Q: What does r2SCAN give for orthorhombic Pd4PtCu3 (space group Immm, no. 71)?
A: The distance between nearest copper atoms is 2.44 Å, the d_NN(Pd–Cu) is 2.59 Å and the d_NN(Pt–Cu) is 2.61 Å.

Q: What does r2SCAN give for AcGaHfO5 (space group C2/c)?
A: The d_NN(Ga–O) is 1.85 Å, the d_NN(Hf–O) is 2.01 Å and the d_NN(Ac–O) is 2.44 Å.

Q: What does r2SCAN give for triclinic AgAuHF6 (space group P1, no. 1)?
A: The d_NN(H–F) is 1.02 Å, the d_NN(Au–F) is 1.92 Å and the d_NN(Ag–F) is 2.03 Å.

Task: estimate the r2SCAN result for PrP5O14 (space group P21/c).
Answer: d_NN(P–O) 1.46 Å and d_NN(Pr–O) 2.43 Å